| Compound | Space group | System | Method | Result |
|---|---|---|---|---|
| monoclinic Fe5Co2Ni3 | P2/m | - | GGA-PBEsol | average DOS within approximately ±0.2 eV of the Fermi level 0.971 states/eV per atom; spin polarization near EF -40.43 %; highest spin magnetic moment among all atomic sites 2.513 μ_B |
| HfPtTe4 | P2/m | - | PBE+D3(BJ) | average DOS within approximately ±0.2 eV of the Fermi level 0.376 states/eV per atom |
| monoclinic ZrPdSe4 | P2/m | uniaxial strain ε = +1.2% along [001] | r²SCAN+rVV10 | average DOS within approximately ±0.2 eV of the Fermi level 0.206 states/eV per atom |
| mitrofanovite Pt3Te4 | R-3m | +3% biaxial strain in the (0001) plane, other dimensions held | DFT-LDA | average DOS within approximately ±0.2 eV of the Fermi level 0.358 states/eV per atom |